Simulation summary

HLE17 run on SnPb2STe2 (space group I4/mmm), at a pressure of 3 GPa finished: calculated bandgap energy = 0.67 eV
rVV10 run on C12H12N2Te2 (space group P-1), uniaxial [001] strain of +3%, laterally clamped finished: calculated bandgap energy = 1.11 eV
DFT (r2SCAN) run on PbCo2La2Ge3Si2 (space group C2) finished: calculated bandgap energy = 0.00 eV
hybrid DFT (HSE06) run on TiCu2Se2Te (space group Imm2), (001) in-plane biaxial strain of +3% finished: calculated bandgap energy = 1.15 eV
r²SCAN0 run on HgLi2SiS2Se2 (space group Fmm2) finished: calculated bandgap energy = 3.16 eV
DD-r²SCANH run on PbIn2Cl2Br2 (space group C2/m), (001) in-plane biaxial strain of +1.2% finished: calculated bandgap energy = 2.85 eV
DFT (PBEsol) run on BiAlAg2O4 (space group P2/m) finished: calculated bandgap energy = 1.10 eV
LDA (VWN) run on NaF5 (space group I4_1/amd), at a pressure of 20 GPa finished: calculated bandgap energy = 0.97 eV
hybrid DFT (HSE06) run on Hg5Se4Te (space group R3m), +3% (0001) biaxial strain, out-of-plane dimension fixed finished: calculated bandgap energy = 0.00 eV
B3PW91 run on Tl2PdF3Br (space group Amm2) finished: calculated bandgap energy = 3.20 eV
hybrid DFT (HSE06) run on UNaN4 (space group R-3m) finished: calculated bandgap energy = 0.00 eV
DFT (PBEsol) run on Al2In3AsSb4 (space group Imm2) (remark: doubtful: the gap is so narrow that the bands may be crossed or inverted) finished: calculated bandgap energy = 0.13 eV
DFT (PBEsol) run on hexalithium uranate (space group R-3m), +3% (0001) biaxial strain, out-of-plane dimension fixed finished: calculated bandgap energy = 2.19 eV
DFT (PBEsol) run on Cr3Te4 (space group R-3), cell parameters taken from Mo3Te4 finished: calculated bandgap energy = 0.00 eV
hybrid DFT (HSE06) run on PbGeS2O8 (space group R-3m) finished: calculated bandgap energy = 4.27 eV
DFT (PBEsol) run on CdInTlGeTe4 (space group I222) finished: calculated bandgap energy = 0.00 eV
DFT (LDA) run on C4H3Cl2NS (space group P2_1/c), at a pressure of 1.5 GPa finished: calculated bandgap energy = 2.83 eV
hybrid DFT (HSE06) run on Nb2S3Te, two-dimensional crystal finished: calculated bandgap energy = 0.00 eV
DFT (PBEsol) run on TaHfScO6 (space group P-31c), (0001) in-plane biaxial strain of -1.5% finished: calculated bandgap energy = 3.49 eV
hybrid DFT (HSE06) run on Lu2Cu2SrPbS6 (space group Amm2), +1.5% uniaxial strain along [100], other dimensions held finished: calculated bandgap energy = 2.57 eV
PBEsol+DMFT run on Ni5CoFe6 (space group P2/m), at a pressure of 9 GPa finished: calculated bandgap energy = 0.00 eV
hybrid DFT (HSE06) run on AlCu3CdMg (space group P6_3mc) finished: calculated bandgap energy = 0.00 eV
DFT (r2SCAN) run on In2GaAlN4 (space group Imm2), +1% biaxial strain in the (001) plane finished: calculated bandgap energy = 0.71 eV
GW (G0W0@PBEsol) run on C2N2S3 (space group Pnma), at a pressure of 8 GPa finished: calculated bandgap energy = 3.63 eV
HSE06+D3 run on C6H12N3OP (space group R3m) finished: calculated bandgap energy = 5.44 eV
HSE06+D3 run on SeOH2 (space group Pca2_1), at a pressure of 3 GPa finished: calculated bandgap energy = 3.20 eV
DD-RSH-CAM run on SrNaSbCl6 (space group P312) finished: calculated bandgap energy = 5.40 eV
GLLB-SC run on AsSe2 (space group C2/m) finished: calculated bandgap energy = 1.20 eV
DFT (PBEsol) run on Al5FeHf (space group P4/mmm), (110) in-plane biaxial strain of -2.4% finished: calculated bandgap energy = 0.00 eV
DFT (r2SCAN) run on Hf3FeCu (space group Fmmm) finished: calculated bandgap energy = 0.00 eV
optB88-vdW+U run on Y2CF2 (space group P-3m1) finished: calculated bandgap energy = 1.13 eV
PBEsol+DMFT run on PdCo4 (space group R-3m) finished: calculated bandgap energy = 0.00 eV